Calculated properties

hydroxylated monoclinic HfO2(001), with 7.6 bridging OH per nm², C atom (in C12H29N3Ta; bonded to N and 3 C) of the adsorbed product of the step O-H* + Ta(NtBu)(NEt2)3 → O-Ta(NtBu)(NEt2)2* + HNEt2, coverage 0.95 per nm² / HSE06 ΔSCF on r²SCAN+rVV10 geometries (remark: not checked against measurements; the product may have lower forms) / core-level C 1s binding-energy shift (relative to C bonded to N and 3 C in gaseous Ta(NtBu)(NEt2)3): -0.19 eV
α-quartz SiO<sub>2</sub>(0001) surface at a geminal hydroxyl coverage of 9.7 nm⁻², C atom (in a molecule with no bond to the surface; bonded to 2 O and C) of intact adsorbed acetic acid, adsorption density 0.70 nm⁻² / r²SCAN ΔSCF on r²SCAN+rVV10 geometries (remark: not checked against measurements; less sure, as electrons probably drifted into a level that the hole pulls down) / C 1s binding energy shift relative to C bonded to 2 O and C in gas-phase AcOH: 0.34 eV / C 1s BE shift due to final-state effects (ref. C bound to 2 O and C in AcOH vapour): -1.07 eV
hydroxyl-terminated α-Al<sub>2</sub>O<sub>3</sub>(0001) at a bridging OH coverage of 15.3 nm⁻², C atom (in C8H17Cu2N2; bonded to H, N and 2 C; one of 2 alike) of the adsorbed product of the step O-H* + [Cu(iPr-amd)]2 → O-Cu2(iPr-amd)* + HiPr-amd (iPr-amd = N,N'-diisopropylacetamidinato), adsorption density 0.73 nm⁻² / HSE06 ΔSCF on r²SCAN+rVV10 geometries (remark: not checked against measurements; the product may have lower forms) / core-level C 1s binding-energy shift (relative to C bonded to H, N and 2 C in gaseous [Cu(iPr-amd)]2): -0.46 eV
4H-SiC (space group P63mc), B on Si's site next to Ge on Si's site, 4H polytype, charge -1, on the Si site with 4 C at 1.89 to 1.90 Å, atom: C with 1 B at 1.74 Å, 2 Si at 1.88 Å and 1 Ge at 1.96 Å, 1.7 Å from the defect / PBEsol ΔSCF on r²SCAN geometries (remark: such values missed their lab check) / C 1s core-level shift relative to the same site in the perfect crystal: -0.50 eV / C 1s BE shift referenced to the mean over C sites in the pristine host: -0.47 eV
bare (110)-oriented tungsten surface, C atom (in C10H9ClHf; bonded to 2 C and Hf, and to 2 W of the surface) of reacted HfCp2Cl2 (split into C10H9ClHf (on W), H (on W) and Cl (on W)), adsorption density 0.88 nm⁻² / PBEsol ΔSCF on r²SCAN+rVV10 geometries (remark: not checked against measurements; other products may be lower) / core-level C 1s binding-energy shift (relative to C bonded to H, 2 C and Hf in gaseous HfCp2Cl2, after adding the adsorbate-free surface's work function): -1.26 eV
ruthenium (0001) bearing a complete H adlayer in the fcc positions, C atom (in C9H24NO3Si, which has no bond to the surface; bonded to 2 H, O and C; 3.9 Å above the adsorbate-free surface's top heavy atom) of reacted (3-aminopropyl)triethoxysilane (turned into C9H24NO3Si (with H from the slab, with no bond to the surface)), adsorption density 0.63 nm⁻² / RPBE ΔSCF on r²SCAN+rVV10 geometries (remark: not checked against measurements; other products may be lower; the hole is probably overscreened in this small cell) / core-level C 1s binding-energy shift (relative to C bonded to 2 H, O and C in gaseous APTES, after adding the adsorbate-free surface's work function): -0.23 eV
Si(100)-(2×1), with one NH2 and one H on each dimer, and every NH2 on the same side of the row, C atom (bonded to 2 H, C and Al; one of 3 alike) of intact adsorbed AlEt3, coverage 0.85 per nm² / HSE06 ΔSCF on r²SCAN+rVV10 geometries (remark: not checked against measurements) / XPS chemical shift of C 1s with respect to C bound to 2 H, C and Al in gaseous triethylaluminium: -2.11 eV
clean β-Si<sub>3</sub>N<sub>4</sub>(0001) surface, C atom (bonded to H, 2 C and Hf) of intact adsorbed HfCp(NMe2)3, adsorption density 0.67 nm⁻² / r²SCAN ΔSCF on r²SCAN+rVV10 geometries (remark: not checked against measurements; the surface is metastable, as it has a lower form; partly dissociated, with a bond stretched by over 18%; at best metastable, as a reacted form is lower; less sure, as electrons probably drifted into a level that the hole pulls down) / C 1s core-level shift with respect to C bound to H, 2 C and Hf in gas-phase CpHf(NMe2)3: -0.19 eV / ΔBE_fs(C 1s) relative to C bonded to H, 2 C and Hf in gas-phase HfCp(NMe2)3: -1.26 eV
clean NiSi(010) slab (Miller indices referred to the Pnma cell with b shortest), C atom (bonded to H, C and N, and to Ni of the surface) of intact adsorbed pyrrole, adsorption density 0.89 nm⁻² / r²SCAN ΔSCF on r²SCAN+rVV10 geometries (remark: not checked against measurements; the thin slab distorts; the surface is metastable, as it has a lower form) / core-level C 1s binding-energy shift (relative to C bonded to H, N and C in gaseous pyrrole, after adding the adsorbate-free surface's work function): -0.59 eV / initial-state part of the C 1s shift (relative to C bonded to H, N and C in gaseous pyrrole, after adding the adsorbate-free surface's work function): 2.28 eV / final-state (screening) part of the C 1s shift (relative to C bonded to H, N and C in gaseous pyrrole, after adding the adsorbate-free surface's work function): -2.87 eV
distorted form of the adsorbate-free c-TaN(100) surface, C atom (bonded to 3 H and N; one of 6 alike) of intact adsorbed ZrCp(NMe2)3, adsorption density 0.65 nm⁻² / PBEsol ΔSCF on r²SCAN+rVV10 geometries (remark: not checked against measurements; the thin slab distorts; the surface is metastable, as it has a lower form; the slab is probably too thin, so it may be 0.4 eV off) / C 1s XPS chemical shift vs. C bonded to 3 H and N in gas-phase CpZr[N(CH3)2]3 (adsorbate-free surface work function added): -1.39 eV
clean TiN(100) slab, C atom (in C10H24N3W; bonded to N and 3 C; one of 2 alike) of the adsorbed product of the step W(NtBu)2(NMe2)2 → W(NtBu)2(NMe2)* + NMe2*, adsorption density 0.86 nm⁻² / PBEsol ΔSCF on r²SCAN+rVV10 geometries (remark: not checked against measurements; the product may have lower forms; the hole is probably overscreened in this small cell; a charge-transfer final state, so the main line may lie higher) / core-level C 1s binding-energy shift (relative to C bonded to N and 3 C in gaseous W(NtBu)2(NMe2)2, after adding the adsorbate-free surface's work function): -1.40 eV
Mo(110) slab with a p(2×1) array of O adatoms in threefold-coordinated hollows (½ monolayer), C atom (bonded to 3 H and C; one of 2 alike) of intact adsorbed iPrOH, adsorption density 0.89 nm⁻² / r²SCAN ΔSCF on r²SCAN+rVV10 geometries (remark: not checked against measurements; the hole is probably overscreened in this small cell) / core-level C 1s binding-energy shift (relative to C bonded to 3 H and C in gaseous iPrOH, a mean over 2 such atoms, after adding the adsorbate-free surface's work function): -0.17 eV / final-state (screening) part of the C 1s shift (relative to C bonded to 3 H and C in gaseous iPrOH, a mean over 2 such atoms, after adding the adsorbate-free surface's work function): -1.59 eV
bare (111)-oriented aluminum surface, C atom (in C8H13Pt; bonded to 3 H and Pt; one of 2 alike) of the adsorbed product of the step Pt(MeCp)Me3 → Pt(MeCp)Me2* + Me*, adsorption density 0.91 nm⁻² / RPBE ΔSCF on r²SCAN+rVV10 geometries (remark: not checked against measurements; the product may have lower forms) / C 1s XPS chemical shift vs. C bonded to 3 H and Pt in gas-phase (MeCp)PtMe3 (adsorbate-free surface work function added): -1.41 eV
SiO<sub>2</sub>/4H-SiC (polar faces), C atom (bonded to 1 C at 1.31 Å and 2 Si at 1.83 Å; bonded to the added C; 6.0 Å into the 4H-SiC from the interface at the Si face (0001) of 4H-SiC) at interstitial C (charge +1; spin moment 1 μB; 6.8 Å into the 4H-SiC from the interface at the Si face (0001) of 4H-SiC) in a stack / HSE06 ΔSCF (remark: atoms' shifts narrowly missed their lab check; one small model of the interface; the mean of any spin-split line) / E<sub>B</sub>(C 1s, with defect) − E<sub>B</sub>(C 1s, same atom without defect): 0.99 eV
Ir(111), with a quarter layer of O in fcc hollows (2×2), C atom (bonded to 3 H and C; one of 2 alike) of intact adsorbed iPrOH, coverage 0.98 per nm² / r²SCAN ΔSCF on r²SCAN+rVV10 geometries (remark: not checked against measurements; the hole is probably overscreened in this small cell) / core-level C 1s binding-energy shift (relative to C bonded to 3 H and C in gaseous iPrOH, a mean over 2 such atoms, after adding the adsorbate-free surface's work function): -0.15 eV / final-state (screening) part of the C 1s shift (relative to C bonded to 3 H and C in gaseous iPrOH, a mean over 2 such atoms, after adding the adsorbate-free surface's work function): -1.43 eV
bare (111)-oriented copper surface, C atom (bonded to H, N and 2 C; one of 2 alike) of intact adsorbed (di-sec-butylamino)silane, adsorption density 1.14 nm⁻² / r²SCAN ΔSCF on r²SCAN+rVV10 geometries (remark: not checked against measurements; the hole is probably overscreened in this small cell) / core-level C 1s binding-energy shift (relative to C bonded to H, N and 2 C in gaseous SiH3(NsBu2), after adding the adsorbate-free surface's work function): -0.63 eV / final-state (screening) part of the C 1s shift (relative to C bonded to H, N and 2 C in gaseous SiH3(NsBu2), after adding the adsorbate-free surface's work function): -1.81 eV
surface-hydroxylated m-ZrO<sub>2</sub>(-111) (4.5 OH_br/nm²), C atom (bonded to 3 H and C; one of 2 alike) of intact adsorbed acetylacetone (enol), adsorption density 0.75 nm⁻² / r²SCAN ΔSCF on r²SCAN+rVV10 geometries (remark: not checked against measurements; at best metastable, as a reacted form is lower; a bond of the surface opens) / core-level C 1s binding-energy shift relative to C bonded to 3 H and C in gaseous Hacac, a mean over 2 such atoms: -1.30 eV / initial-state part of the C 1s shift (relative to C bonded to 3 H and C in gaseous Hacac, a mean over 2 such atoms): -0.17 eV / final-state (screening) part of the C 1s shift (relative to C bonded to 3 H and C in gaseous Hacac, a mean over 2 such atoms): -1.13 eV